Simulation summary

At the LDA level, rutile TiO2 with 1 Al for Ti and 1 F for O in 8 formula units (lowest arrangement found, (110) film clamped to the lattice of MoO2, space group P1, the ideal rutile cell's axes a ≤ b, single domain at 0 K and fixed strain) (remark: the same calculation in r2SCAN+rVV10 missed its lab check; the cell is polar, so this may be a frozen ferroelectric's response; undoped rutile TiO2 comes out much too soft) shows a secant permittivity along the film normal between ±1 MV/cm of 44.8, an out-of-plane polarization change ΔP⊥ under a field of 1 MV/cm applied in the stiffer sense of 3.79 μC cm⁻² and a capacitive energy density at 1 MV/cm (E ⊥ film plane, stiffer bias direction) of 1.87 J/cm³. At the r²SCAN+rVV10 with PBEsol's Born charges and ε∞ level, TiO₂ in the rutile structure (coherent (001) film at -0.5% biaxial strain, one P42/mnm domain, ideal rutile axes chosen so that a ≤ b, 0 K, strain held constant) (remark: this method missed its lab check; undoped rutile TiO2 comes out much too soft) shows a secant permittivity along the film normal between ±1 MV/cm of 283, a through-thickness polarization induced by a 1 MV/cm field of 24.93 μC cm⁻² and a stored energy density at an out-of-plane field of 1 MV/cm of 11.00 J/cm³. According to LDA, Ruddlesden-Popper Sr₂TiO₄ with 4 Sr replaced by Ca per 4 formula units (lowest arrangement found, stress-free, space group P-421m, the ideal Ruddlesden-Popper cell's axes a ≤ b, single domain at 0 K and fixed strain) (remark: the same calculation in r2SCAN+rVV10 missed its lab check) has a large-signal permittivity along b over ±1 MV/cm of 58.0, a P_ind along b at 1 MV/cm of 5.05 μC cm⁻² and a stored energy density at 1 MV/cm along the b axis of 2.49 J/cm³. According to LDA, TiO₂:Al (rutile, 4 Al_Ti + 2 V_O in 12 f.u.) (one quasi-random cell, stress-free, space group Pm, the ideal rutile cell's axes a ≤ b, single domain at 0 K and fixed strain) (remark: the same calculation in r2SCAN+rVV10 missed its lab check; undoped rutile TiO2 comes out much too soft) has a large-signal permittivity along b over ±1 MV/cm of 36.7, a b-axis induced polarization at E = 1 MV/cm (stiffer bias polarity) of 3.15 μC cm⁻², an energy-storage density W at E = 1 MV/cm (E ∥ b, stiffer polarity) of 1.56 J/cm³, an induced polarization along b at 1 MV/cm for the field polarity with the larger response of 3.17 μC cm⁻² and an ESD at 1 MV/cm along b (softer bias polarity) of 1.57 J/cm³. At the LDA level, the perovskite compound SrGeO₃ (I4/mcm symmetry, cell clamped at its zero-stress size and shape, pseudocubic a ≤ b ≤ c, single domain, T = 0 K) (remark: not checked against measurements; its symmetry isn't settled; the gap is narrow, which makes responses unsure) shows a secant permittivity along c between ±1 MV/cm of 20.4, an induced polarization along c at 1 MV/cm of 1.72 μC cm⁻² and a stored energy density at 1 MV/cm along the c axis of 0.86 J/cm³. According to PBEsol, a perovskite CaTiO₃ supercell of 8 formula units with 1 Ti replaced by Sc and another 1 by Ta (stress-free P1 cell, most stable ordering found, pseudocubic frame with a ≤ b ≤ c, single-domain state at 0 K, strain held fixed) (remark: the same calculation in r2SCAN+rVV10 missed its lab check; seems to include a switch that may be irreversible; the cell is polar, so this may be a frozen ferroelectric's response; r2SCAN+rVV10 overestimates undoped CaTiO3's permittivity) has a large-signal permittivity along b over ±1 MV/cm of 153, a b-axis induced polarization at E = 1 MV/cm (stiffer bias polarity) of 12.58 μC cm⁻², an energy-storage density W at E = 1 MV/cm (E ∥ b, stiffer polarity) of 4.67 J/cm³, an induced polarization along b at 1 MV/cm for the field polarity with the larger response of 14.29 μC cm⁻² and an ESD at 1 MV/cm along b (softer bias polarity) of 1.77 J/cm³. According to PBEsol, anatase TiO2 with 5 Zr for Ti in 8 formula units (one quasi-random cell, stress-free, space group P2, the ideal anatase cell's axes a ≤ b, single domain at 0 K and fixed strain) (remark: the same calculation in r2SCAN+rVV10 missed its lab check) has a large-signal permittivity along b over ±1 MV/cm of 28.5, a b-axis induced polarization at E = 1 MV/cm (stiffer bias polarity) of 2.43 μC cm⁻², an energy-storage density W at E = 1 MV/cm (E ∥ b, stiffer polarity) of 1.21 J/cm³, an induced polarization along b at 1 MV/cm for the field polarity with the larger response of 2.44 μC cm⁻² and an ESD at 1 MV/cm along b (softer bias polarity) of 1.22 J/cm³. At the r²SCAN+rVV10 with PBEsol's Born charges and ε∞ level, a TiO₂/GeO₂ superlattice (rutile phase, (001) stacking) (3 and 1 cation planes in turn, stress-free, space group Amm2, the ideal rutile cell's axes a ≤ b, single domain at 0 K and fixed strain) (remark: this method missed its lab check; the cell is polar, so this may be a frozen ferroelectric's response; undoped rutile TiO2 comes out much too soft) shows an effective dielectric permittivity across the layers for a field swing of ±1 MV/cm of 103, a field-induced out-of-plane polarization at 1 MV/cm of 8.99 μC cm⁻² and an out-of-plane ESD at 1 MV/cm of 4.37 J/cm³. According to LDA, a perovskite SrHfO₃ supercell of 8 formula units with 1 Hf replaced by Al and another 1 by Nb (lowest arrangement found, stress-free, space group P-1, pseudocubic axes a ≤ b ≤ c, single domain at 0 K and fixed strain) (remark: not checked against measurements) has a secant permittivity along c between ±1 MV/cm of 39.2, an induced polarization along c at 1 MV/cm of 3.38 μC cm⁻² and a stored energy density at 1 MV/cm along the c axis of 1.68 J/cm³. At the r²SCAN+rVV10 with PBEsol's Born charges and ε∞ level, rutile TiO₂ with 2 Ti replaced by Al and 1 oxygen vacancy in a supercell of 8 formula units (film orientation: (110), biaxial strain: +1%, space group: Cm, configuration: lowest in energy found, axes: ideal rutile with a ≤ b, conditions: single domain, 0 K, fixed strain) (remark: this method missed its lab check; undoped rutile TiO2 comes out much too soft) shows a secant permittivity along the film normal between ±1 MV/cm of 35.9, an out-of-plane polarization change ΔP⊥ under a field of 1 MV/cm applied in the stiffer sense of 2.79 μC cm⁻² and a capacitive energy density at 1 MV/cm (E ⊥ film plane, stiffer bias direction) of 1.36 J/cm³. At the r²SCAN+rVV10 with PBEsol's Born charges and ε∞ level, the 16-formula-unit anatase TiO₂ cell containing 2 Lu_Ti and 1 oxygen vacancy (V_O) (lowest-energy arrangement identified, zero stress, space group P1, ideal anatase setting with a ≤ b, monodomain, clamped (constant-strain) response at 0 K) (remark: this method missed its lab check; functionals disagree on whether it's polar; the cell is polar, so this may be a frozen ferroelectric's response) shows an a-axis relative permittivity between −1 and +1 MV/cm of 67.2, a P(1 MV/cm) − P(0) along a in the stiffer sense of 5.00 μC cm⁻², an a-axis stored energy density U at 1 MV/cm for the stiffer polarity of 2.24 J/cm³, a dielectric polarisation induced along a by a 1 MV cm⁻¹ field in the higher-permittivity sense of 6.72 μC cm⁻² and an energy stored per unit volume at 1 MV/cm along a, in the more easily polarised sense of 2.26 J/cm³. At the LDA level, Ruddlesden-Popper Sr₃Ti₂O₇ with 2 Sr replaced by Ba per 2 formula units (lowest arrangement found, stress-free, space group I4/mmm, the ideal Ruddlesden-Popper cell's axes a ≤ b, single domain at 0 K and fixed strain) (remark: the same calculation in r2SCAN+rVV10 missed its lab check) shows a large-signal permittivity along b over ±1 MV/cm of 115, a P_ind along b at 1 MV/cm of 10.07 μC cm⁻² and a stored energy density at 1 MV/cm along the b axis of 4.47 J/cm³. According to LDA, NaCl-type MgO with 8 Be substituted for Mg per 16 formula units (stress-free P1 cell, most stable ordering found, pseudocubic frame with a ≤ b ≤ c, single-domain state at 0 K, strain held fixed) (remark: not checked against measurements; the rock-salt cell is probably only metastable; the rock-salt cell is far from its ideal form; r2SCAN+rVV10 misses the rise in permittivity seen in real (Be,Mg)O films) has an a-axis relative permittivity between −1 and +1 MV/cm of 9.56, a P(1 MV/cm) − P(0) along a in the stiffer sense of 0.75 μC cm⁻², an a-axis stored energy density U at 1 MV/cm for the stiffer polarity of 0.37 J/cm³, a dielectric polarisation induced along a by a 1 MV cm⁻¹ field in the higher-permittivity sense of 0.76 μC cm⁻² and an energy stored per unit volume at 1 MV/cm along a, in the more easily polarised sense of 0.38 J/cm³. At the PBEsol level, the Ruddlesden-Popper phase Ba₂TiO₄ (film with -2% biaxial strain in the (001) plane, I4/mmm symmetry, ideal Ruddlesden-Popper frame with a ≤ b, single-domain state at constant strain and 0 K) (remark: the same calculation in r2SCAN+rVV10 missed its lab check) shows a secant permittivity along the film normal between ±1 MV/cm of 23.2, a through-thickness polarization induced by a 1 MV/cm field of 1.97 μC cm⁻² and a stored energy density at an out-of-plane field of 1 MV/cm of 0.98 J/cm³. According to PBEsol, the perovskite compound SrZrO₃ (monodomain Pnma crystal, T = 0 K, strain clamped at the stress-free state, pseudocubic axes with a ≤ b ≤ c) (remark: not checked against measurements) has an a-axis relative permittivity between −1 and +1 MV/cm of 39.4, a change in a-axis polarization from 0 to 1 MV/cm of 3.40 μC cm⁻² and a stored energy density ∫E dP from 0 to 1 MV/cm along a of 1.69 J/cm³. According to r²SCAN+rVV10 with PBEsol's Born charges and ε∞, anatase TiO2 with 4 Si for Ti in 8 formula units (one quasi-random cell, stress-free, space group P2221, the ideal anatase cell's axes a ≤ b, single domain at 0 K and fixed strain) (remark: this method missed its lab check) has a large-signal permittivity along b over ±1 MV/cm of 21.9, a P_ind along b at 1 MV/cm of 1.85 μC cm⁻² and a stored energy density at 1 MV/cm along the b axis of 0.92 J/cm³. At the r²SCAN+rVV10 with PBEsol's Born charges and ε∞ level, the perovskite compound BaTiO₃ ((001) film clamped to the lattice of SrRuO3, space group P4mm, pseudocubic axes a ≤ b, single domain at 0 K and fixed strain) (remark: this method missed its lab check; the cell is polar, so this may be a frozen ferroelectric's response) shows a secant permittivity along the film normal between ±1 MV/cm of 20.1, an out-of-plane polarization change ΔP⊥ under a field of 1 MV/cm applied in the stiffer sense of 1.69 μC cm⁻² and a capacitive energy density at 1 MV/cm (E ⊥ film plane, stiffer bias direction) of 0.83 J/cm³. According to PBEsol, a perovskite SrTiO₃ supercell of 4 formula units with 1 Ti replaced by Mg and another 2 by Ta (stress-free P1 cell, most stable ordering found, pseudocubic frame with a ≤ b ≤ c, single-domain state at 0 K, strain held fixed) (remark: the same calculation in r2SCAN+rVV10 missed its lab check; omits the quantum motion that keeps real SrTiO3 non-polar) has a large-signal permittivity along b over ±1 MV/cm of 127, a b-axis induced polarization at E = 1 MV/cm (stiffer bias polarity) of 10.25 μC cm⁻², an energy-storage density W at E = 1 MV/cm (E ∥ b, stiffer polarity) of 3.27 J/cm³, an induced polarization along b at 1 MV/cm for the field polarity with the larger response of 12.11 μC cm⁻² and an ESD at 1 MV/cm along b (softer bias polarity) of 3.21 J/cm³. At the LDA level, perovskite BaZrO3 ((110) film at -2% biaxial strain, space group Imma, pseudocubic axes a ≤ b, single domain at 0 K and fixed strain) (remark: not checked against measurements) shows a secant permittivity along the film normal between ±1 MV/cm of 41.9, a through-thickness polarization induced by a 1 MV/cm field of 3.62 μC cm⁻² and a stored energy density at an out-of-plane field of 1 MV/cm of 1.82 J/cm³. According to LDA, TiO₂ (anatase, 8 f.u.) with Ga on 2 of the Ti sites and 2 Li in interstitial positions (minimum-energy configuration among those examined, no residual stress, sp. gr. P1̄, anatase parent-cell axes (a ≤ b), monodomain at constant strain and 0 K) (remark: the same calculation in r2SCAN+rVV10 missed its lab check) has an a-axis relative permittivity between −1 and +1 MV/cm of 60.8, a change in a-axis polarization from 0 to 1 MV/cm of 5.29 μC cm⁻² and a stored energy density ∫E dP from 0 to 1 MV/cm along a of 2.58 J/cm³. At the PBEsol level, TiO₂ in the rutile structure ((101) film strained 50% of the way to the lattice of SnO2, space group P1, the ideal rutile cell's axes, single domain at 0 K and fixed strain) (remark: the same calculation in r2SCAN+rVV10 missed its lab check; seems to include a switch that may be irreversible; undoped rutile TiO2 comes out much too soft) shows a secant permittivity along the film normal between ±1 MV/cm of 422, an out-of-plane polarization change ΔP⊥ under a field of 1 MV/cm applied in the stiffer sense of 37.16 μC cm⁻² and a capacitive energy density at 1 MV/cm (E ⊥ film plane, stiffer bias direction) of 14.13 J/cm³. At the PBEsol level, perovskite BaSnO3 ((111) film at -2% biaxial strain, space group C2/c, pseudocubic axes a ≤ b ≤ c, single domain at 0 K and fixed strain) (remark: not checked against measurements; its symmetry isn't settled) shows a secant permittivity along the film normal between ±1 MV/cm of 20.3, a through-thickness polarization induced by a 1 MV/cm field of 1.71 μC cm⁻² and a stored energy density at an out-of-plane field of 1 MV/cm of 0.85 J/cm³. According to r²SCAN+rVV10 with PBEsol's Born charges and ε∞, anatase TiO₂ with gallium replacing 3 of the titanium atoms and 1 gallium interstitial in every 16 formula units (lowest-energy arrangement identified, zero stress, space group P1, ideal anatase setting with a ≤ b, monodomain, clamped (constant-strain) response at 0 K) (remark: this method missed its lab check; the cell is polar, so this may be a frozen ferroelectric's response) has a large-signal permittivity along b over ±1 MV/cm of 72.3, a b-axis induced polarization at E = 1 MV/cm (stiffer bias polarity) of 6.18 μC cm⁻², an energy-storage density W at E = 1 MV/cm (E ∥ b, stiffer polarity) of 3.14 J/cm³, an induced polarization along b at 1 MV/cm for the field polarity with the larger response of 6.44 μC cm⁻² and an ESD at 1 MV/cm along b (softer bias polarity) of 3.69 J/cm³. At the r²SCAN+rVV10 with PBEsol's Born charges and ε∞ level, a TiO₂/GeO₂ superlattice (rutile phase, (001) stacking) (1 and 1 cation planes in turn, stress-free, space group Cmmm, the ideal rutile cell's axes a ≤ b, single domain at 0 K and fixed strain) (remark: this method missed its lab check; undoped rutile TiO2 comes out much too soft) shows an effective dielectric permittivity across the layers for a field swing of ±1 MV/cm of 93.8, a field-induced out-of-plane polarization at 1 MV/cm of 8.22 μC cm⁻² and an out-of-plane ESD at 1 MV/cm of 3.97 J/cm³.